At the DFT-HSE06 level, the indium aluminum arsenide In2Al5As7 in I-4m2 shows a computed direct gap Eg,dir of 1.891 eV.